SbTe (P-3m1, trigonal), point defect Ti$_{\mathrm{Sb}}$ (site 3 of 3), 1 in 18 by r2SCAN (remark: doubtful: the moment doesn't fit the electron count, so bands are partly filled on this k-mesh) -> net magnetic moment of the simulation cell (spin only) 0.556 μB, maximum spin magnetic moment on a single atom 0.127 μB
RhPtGa$_4$ (P4/mmm, tetragonal) by r2SCAN -> electronic density of states near the Fermi level (within about 0.4 eV) 0.425 states/eV per atom
InSbO3 (R-3), sheet, 2 layers by r2SCAN+D3(BJ) -> E$_{vac}$ − E$_{CBM}$ 2.18 eV
V$_3$NiO$_8$ (C2, monoclinic), neutral point defect Ni$_{\mathrm{V}}$ (site 1 of 2), 24-atom cell, from the pure elements by PBEsol -> E$_f$ 5.82 eV
HfRh2Zn (Fm-3m), Cu substituting for Rh, 1 in 16 by optPBE-vdW -> electronic density of states near the Fermi level (within about 0.4 eV) 0.394 states/eV per atom
SiP (R3m, rhombohedral), freestanding sheet, 2 layers by HSE06+D3 -> conduction-band effective mass 0.24 m0
ScPdP(001) slab (Pnma, orthorhombic), 14.9 Å film by PBEsol -> surface energy per unit area 2.00 J m⁻²
barium gold nitride Ba8AuN2 (#12), strontium replacing barium (SrBa) (6-fold site), 6.25% Sr by PBEsol -> electronic density of states near the Fermi level (within about 0.4 eV) 0.913 states/eV per atom
LiAg2VS3Se (Cm) by PBEsol -> strong optical absorption onset E$_{onset}$ at 10 μm⁻¹ 1.748 eV, reflectance at 589 nm 23.81 %, optical constant n at 589 nm 2.616, k at 589 nm 0.811, optical constant n at 193 nm 1.900, k at 193 nm 1.182
ThSi$_2$ (P6/mmm, hexagonal) by HSE06 -> electronic density of states near the Fermi level (within about 0.4 eV) 0.451 states/eV per atom
InSnSb(11-20) slab (P3m1, trigonal), 10.7 Å film by HSE06 -> theoretical E$_{gap}$ 0.00 eV
Y$_2$NiZn, slab model of the (110) surface, about 10 Å thick, with Cu for the outermost Y by PBEsol -> electronic density of states near the Fermi level (within about 0.2 eV) 0.557 states/eV per atom